[r²SCAN+rVV10] clean Ir(100) surface after uptake of 3.4 N atoms/nm², removal of one surface atom as Ir(g), 1.18 nm² supercell (remark: not checked against measurements; a rebuilt layer, which a real surface needn't reach; an upper bound): lowest-energy removal cost among the sites examined, any ligands taken off the surface = 8.01 eV